Formula  Case  Theory  Minimum interatomic distance between C of the adsorbed molecule and H of the inhibitor layer [Å]  Precursor Ru height above the top non-hydrogen atom of the undisturbed layer [Å]  Total Bader charge of the adsorbed molecule [e]
bare Ru(0001) surface  (2,4-dimethylpentadienyl)(ethylcyclopentadienyl)ruthenium adsorbed on a full inhibitor layer of butanethiol (bound by BuSH → C4H9S* + ½ H2; 5.7 per nm²), A = 1.57 nm² per cell  r²SCAN+rVV10  2.73  3.6  0.02